Simulation summary

| Crystal | System | Theory | Remark | Result |
|---|---|---|---|---|
| low-density a-InGaZnO₄ model with ρ = 4.75 g·cm⁻³ | O atom (bonded to 3 In and 1 Ga; to 3 In without the defect; 2.45 Å from the defect) at an O vacancy (charge +2; the missing O was bonded to 1 In, 1 Ga and 1 Zn; nearest metals Ga at 2.1 Å, In at 2.5 Å, Zn at 2.5 Å, In at 3.3 Å and Ga at 3.4 Å) | HSE06 on r2SCAN geometries | such values missed their lab check; a learned potential made the glass | C_Q (e²qQ/h) of ¹⁷O 2.22 MHz |
| (101)-oriented α-cristobalite SiO₂ with a single-silanol surface concentration of 4.9 × 10¹⁴ cm⁻² | O atom (in a molecule with no bond to the surface; bonded to S; accepting 2 H bonds from O) of intact adsorbed MeSO3H, coverage 0.61 per nm² | r2SCAN+rVV10 | - | r(O-S) 1.46 Å; shortest H-bond length H···A (accepted from O) 1.72 Å; vertical position with respect to the top non-H surface atom prior to adsorption 1.2 Å |